PET-MAD-S 1.6 (machine-learned potential) gives K incorporated on the La sublattice (next to 4 Cu, 10 Ge and 1 Pt) in La2PtCuGe4 (C2, no. 5) (1 in every 8 substituted) a substitution energy of 2.24 eV.
r²SCAN predicts that Br incorporated on the O sublattice (next to 1 Ge and 2 Si) in ordered Ge0.5Si0.5O2 (Cmmm, no. 65) (1 in every 16 substituted) has a substitution energy of 7.98 eV.